{"compound": "clean Mo(110) compared with amorphous SiO2 with an OH density of 4.1 nm⁻²", "system": "initial uptake of tricarbonyl(trimethylenemethane)ruthenium after the inhibitor butylphosphonic acid (100 Pa; a full layer wherever it stays), precursor at 10 Pa", "method": "transition-state theory on rev-vdW-DF2//r²SCAN+rVV10 (no better than guessing on published processes)", "remark": "this method missed its lab check on sticking probabilities; first steps on ideal surfaces, not a film's selectivity; one patch of a glass that a learned potential made; the reference surface relaxed to a lower form; the slab has a lower form; this approach missed its lab check on selectivity; uptake on Mo(110) may be too low; uptake on SiO2 may be too high", "log10 of the relative uptake rate on Mo(110) versus SiO2 at 150 °C": -71.4, "log10 of the relative uptake rate on Mo(110) versus SiO2 at 250 °C": -58.0}